Calculated properties

rhombohedral Ge4 Se1 Sn1 Te4 (R3m, #160), (10-17) surface by r2SCAN+rVV10 => surface formation energy 0.42 J/m^2
Cu3Au-type CrPt3, (110) surface by r2SCAN => surface formation energy 2.19 J/m^2
NiRh3 (I4/mmm), (110) surface by r2SCAN => surface formation energy 2.47 J/m^2
tetragonal Ir4 Sc3 Zn1 (P4/mmm, #123), (111) surface by r2SCAN => surface formation energy 2.21 J/m^2
Ga1 Sb1, (331) surface by r2SCAN (remark: may be polar) => surface formation energy 0.73 J/m^2
cubic Al2 Hf1 (Fd-3m, #227), (111) surface by r2SCAN => surface formation energy 1.61 J/m^2
monoclinic Pd3 Te4 (C2/m, #12), (100) surface by RPBE => surface formation energy 0.15 J/m^2
tetragonal Ag2 Be1 O4 Si1 (I-4, #82), (112) surface by r2SCAN => surface formation energy 0.89 J/m^2
tetragonal Cu1 Te1 Tl1 (P4/nmm, #129), (001) surface by r2SCAN+rVV10 => surface formation energy 0.22 J/m^2
hexagonal In1 Mg1 Sc1 (P63/mmc, #194), (10-10) surface by r2SCAN => surface formation energy 1.15 J/m^2
tetragonal Ga1 Ti1 Zn2 (P4/mmm, #123), (101) surface by r2SCAN => surface formation energy 1.85 J/m^2
orthorhombic Cu3 S2 Ta1 Te2 (Cmm2, #35), (201) surface by r2SCAN (remark: may be polar) => surface formation energy 0.61 J/m^2
monoclinic Ba1 O5 Ti2 (C2, #5), (001) surface, different surface termination by r2SCAN (remark: may be polar) => surface formation energy 1.52 J/m^2
cubic O1 Sc3 Ti1 (Pm-3m, #221), (310) surface by r2SCAN+rVV10 => surface formation energy 1.70 J/m^2
rhombohedral Al4C3, (10-10) surface by r2SCAN (remark: may be polar) => surface formation energy 2.01 J/m^2
hexagonal Cu1 Dy1 Sn1 (P63mc, #186), (20-23) surface by r2SCAN => surface formation energy 1.40 J/m^2
tetragonal Au1 Ba1 Ge1 Zn2 (I4mm, #107), (001) surface by r2SCAN => surface formation energy 0.85 J/m^2
perovskite CaZrS3, (010) surface by r2SCAN => surface formation energy 0.64 J/m^2
triclinic Ba4 N4 Zr1 (P-1, #2), (10-1) surface by r2SCAN => surface formation energy 0.56 J/m^2
orthorhombic La5 Te3 (Pnma, #62), (100) surface by r2SCAN => surface formation energy 0.64 J/m^2
cubic Fe1 Nb1 Sb1 (F-43m, #216), (100) surface, NSP calculation by r2SCAN+rVV10 => surface formation energy 2.69 J/m^2
orthorhombic As2 K2 Pt1 (Cmcm, #63), (130) surface by r2SCAN (remark: may be polar) => surface formation energy 0.39 J/m^2
μ-Mo6Fe7, (01-12) surface by r2SCAN => surface formation energy 2.66 J/m^2
tetragonal Mg1 Te5 Zn4 (I-4, #82), (120) surface by r2SCAN => surface formation energy 0.33 J/m^2